Calculated properties

HSE06 hybrid DFT predicts that a W_Hf-Va_Zr pair in HZO (Pc) (polar orthorhombic phase, Hf and Zr in alternate (001) planes, charge -1, spin 1/2, about C1 symmetry, nucleus: W with 7 O at 1.82 to 2.38 Å, part of the defect, 4.86 Å from the atom with the most spin) (remark: this charge is never the stable one) has a N↑ − N↓ in the atom's Voronoi cell of 0.000 electrons.

r2SCAN on HSE06 geometries gives a C_Si-Mg_Si pair in 4H-silicon carbide (P6₃mc) (4H polytype, charge +1, spin 3/2, on the hexagonal site of Si and the quasi-cubic site of Si, about Cs symmetry, nucleus: Mg with 4 C at 2.13 to 2.24 Å, part of the defect, 3.02 Å from the atom with the most spin) a N↑ − N↓ in the atom's Voronoi cell of 0.091 electrons.

DD-PBE0 on HSE06 geometries gives In on Hf's site next to interstitial Li in monoclinic HfO2 (P21/c) (charge +1, spin 1/2, about C1 symmetry, nucleus: Hf with 7 O at 2.05 to 2.24 Å, 3.56 Å from the atom with the most spin) a N↑ − N↓ in the atom's Voronoi cell of -0.005 electrons.

r2SCAN on HSE06 geometries predicts that an In_Si-Niᵢ pair in diamond cubic silicon (charge 0, spin 1/2, about Cs symmetry, nucleus: Si with 4 Si at 2.36 Å, 5.89 Å from the atom with the most spin, mean of 2 alike) has a N↑ − N↓ in the atom's Voronoi cell of 0.022 electrons.

HSE06 hybrid DFT predicts that a F_O-Sr_La pair in hexagonal lanthana (charge +1, spin 1/2, on the O site with 6 La at a mean 2.73 Å, about C1 symmetry, nucleus: F with 5 La at 2.79 to 2.83 Å, 1 Sr at 2.82 Å and 6 O at 3.05 to 3.18 Å, part of the defect, 3.98 Å from the atom with the most spin) (remark: a lower, rearranged state exists) has a N↑ − N↓ in the atom's Voronoi cell of 0.000 electrons.

DD-PBE0 on HSE06 geometries predicts that Nb on Si's site in β-Si3N4 (P63/m) (charge -1, spin 1, about Cs symmetry, nucleus: Nb with 5 N at 1.96 to 2.60 Å, part of the defect and with the most spin) has a N↑ − N↓ in the atom's Voronoi cell of 1.380 electrons.

PBEsol on HSE06 geometries gives a Cl_O-Fᵢ pair in monoclinic zirconium dioxide (P2₁/c) (charge -1, spin 1/2, on the O site with 3 Zr at a mean 2.09 Å, about C1 symmetry, nucleus: Zr with 7 O at 2.05 to 2.28 Å, 5.63 Å from the atom with the most spin) a N↑ − N↓ in the atom's Voronoi cell of 0.005 electrons.

DD-PBE0 on HSE06 geometries predicts that the point defect Irᵢ in sapphire (aluminum oxide) (charge 0, spin 1/2, about C1 symmetry, nucleus: Al with 5 O at 1.80 to 2.02 Å, 2.4 Å from the atom with the most spin) (remark: this charge is never the stable one) has a N↑ − N↓ in the atom's Voronoi cell of -0.010 electrons.